## film of rhombohedral ZnPdF6(01-12) on tetragonal zirconia(001)
r2SCAN+rVV10 with HSE06 band edges results
ΔE_v (film relative to the substrate): -1.35 eV
ΔE_c (film relative to the substrate): -3.14 eV

## Cu_i at the TiSi(111)/Si(001) interface, 1.12×10¹⁴/cm²
r2SCAN results
remark: another sort of site lies lower; a nearly equal site gives another shift; an idealized interface; this method failed its lab check
n-type Schottky barrier Φ_Bn: 0.27 eV
Schottky barrier height to p-type material, φ_Bp: 0.51 eV

## silicon(001) with a ScTbO3 overlayer
r2SCAN with dielectric-dependent hybrid r2SCAN band edges results
remark: a learned potential made the glass; this method failed its lab check; 4f levels left out
valence band offset (hole barrier): 3.21 eV
IPE barrier Φ_e: 2.74 eV

## calcium(001) deposited on C-ended Ti3AlC(001) (antiperovskite type)
r2SCAN+rVV10 results
ideal work of separation: 1.64 J m⁻²
W_ad (capped at 2γ_metal): 1.10 J m⁻²
contact angle (CA): 0 degrees
equilibrium interfacial distance d_0: 2.31 Å

## tetragonal tungsten monoboride (001)/cubic gallium arsenide (110) stack
r2SCAN+rVV10 with HSE06 band edges results
remark: this method failed a lab check: a barrier's change between two metals on one substrate
barrier height Φ_Bn: 0.69 eV
barrier height Φ_Bp: 0.61 eV

## PbFCl-type barium hydride chloride (001)/tetragonal AlInP2(100) [zincblende (110)] junction
r2SCAN+rVV10 results
ideal work of separation: 0.34 J m⁻²
minimum interfacial distance: 2.33 Å
potential step due to the interface dipole: -0.99 eV

## orthorhombic TaNi3(100)/monoclinic HgCdO2(11-1) junction
r2SCAN+rVV10 results
minimum interfacial distance: 1.82 Å
potential step due to the interface dipole: 0.72 eV

## tetragonal bismuth oxyselenide (103)/rhombohedral NaInSe2(10-14) junction
r2SCAN+rVV10 results
ideal work of separation: 0.82 J m⁻²
minimum interfacial distance: 2.23 Å
potential step due to the interface dipole: 0.01 eV